Q: What does r²SCAN give for Ti$_{2}$CuAlPt [Amm2, orthorhombic] (remark: doubtful: it includes the strain energy of another functional's geometry)?
A: The Ti$_{2}$CuAl$_{2}$–Ti$_{2}$CuPt$_{2}$ mixing energy (I4mm endmembers as reference) is -38.41 meV per atom.